At the HISS level, ScZrN2 (P4/mmm) (-1.5% uniaxial strain along [110]) (remark: without LO-TO splitting) shows a highest optical phonon frequency at Γ of 575 cm-1. According to rVV10, Pt3TeS5 (No. 8) (remark: without LO-TO splitting) has a highest optical phonon frequency at Γ of 328 cm-1. According to rigid-ion Morse (force field), Ba4Sn3O10 (I4/mmm) (remark: without LO-TO splitting) has a highest optical phonon frequency at Γ of 672 cm-1. At the DFT (PBEsol) level, MgAgPdAu (No. 47) (remark: without LO-TO splitting) shows a highest optical phonon frequency at Γ of 251 cm-1. According to PET-MAD-S 1.6 (machine-learned potential), Zr2Ge (No. 140) (remark: without LO-TO splitting) has a highest optical phonon frequency at Γ of 240 cm-1. According to r2SCAN+D4, Rb2LaAgI6 (No. 164) (remark: without LO-TO splitting) has a highest optical phonon frequency at Γ of 152 cm-1. At the r2SCAN+D3(BJ) level, Mg2In2Se3Te2 (No. 164) (remark: without LO-TO splitting) shows a highest optical phonon frequency at Γ of 285 cm-1. According to PET-OMat-S (machine-learned potential), AuGeAs (No. 160) (remark: without LO-TO splitting) has a highest optical phonon frequency at Γ of 307 cm-1. According to DFT (r2SCAN), Cs2MgSiTe4 (No. 121) (remark: without LO-TO splitting) has a highest optical phonon frequency at Γ of 351 cm-1. According to r2SCAN+rVV10, Tl3SeCl (No. 12) (at the lattice parameters of Tl3SCl) (remark: without LO-TO splitting) has a highest optical phonon frequency at Γ of 166 cm-1. At the PET-MAD-S 1.6 (machine-learned potential) level, RbYIn2I6 (No. 146) (remark: without LO-TO splitting) shows a highest optical phonon frequency at Γ of 148 cm-1. At the DFT (r2SCAN) level, GeSi5C5Sn (No. 156) (+0.8% isotropic strain within the (0001) plane) (remark: without LO-TO splitting) shows a highest optical phonon frequency at Γ of 874 cm-1. At the SevenNet-l3i5+D3(BJ) (machine-learned potential) level, Zn6S3Se2Te (No. 156) (-0.75% isotropic strain within the (0001) plane) (remark: without LO-TO splitting) shows a highest optical phonon frequency at Γ of 318 cm-1. At the PET-OMat-S (machine-learned potential) level, TlAlS2 (No. 140) (remark: without LO-TO splitting) shows a highest optical phonon frequency at Γ of 477 cm-1. At the DFT (r2SCAN) level, Ba2SrZnS4 (No. 65) (remark: without LO-TO splitting) shows a highest optical phonon frequency at Γ of 277 cm-1. At the PET-OMAD-S (machine-learned potential) level, H-LaBO3 (P21/m) (remark: without LO-TO splitting) shows a highest optical phonon frequency at Γ of 1222 cm-1. According to DFT (r2SCAN), BaMg2Sb2 (No. 70) (remark: without LO-TO splitting) has a highest optical phonon frequency at Γ of 281 cm-1. At the hybrid DFT (HSE06) level, ScZr4Tl (Cmmm) (remark: without LO-TO splitting) shows a highest optical phonon frequency at Γ of 219 cm-1. According to hybrid DFT (HSE06), Cu2Sb-type MnAlGe (P4/nmm) (at 20 GPa) (remark: without LO-TO splitting) has a highest optical phonon frequency at Γ of 416 cm-1. At the DFT (PBEsol) level, WPt (Amm2) (remark: without LO-TO splitting) shows a highest optical phonon frequency at Γ of 191 cm-1. According to DFT (PBEsol), Hf2CSb (No. 194) (remark: without LO-TO splitting) has a highest optical phonon frequency at Γ of 581 cm-1. At the DFT (PBEsol) level, full-Heusler NbFe2Ga (Fm-3m) (remark: without LO-TO splitting) shows a highest optical phonon frequency at Γ of 280 cm-1. At the PET-OMAD-S (machine-learned potential) level, MgPtSi (F-43m) (remark: without LO-TO splitting) shows a highest optical phonon frequency at Γ of 304 cm-1. At the DFT (PBEsol) level, Sc2AgGa3 (No. 25) (remark: without LO-TO splitting) shows a highest optical phonon frequency at Γ of 249 cm-1.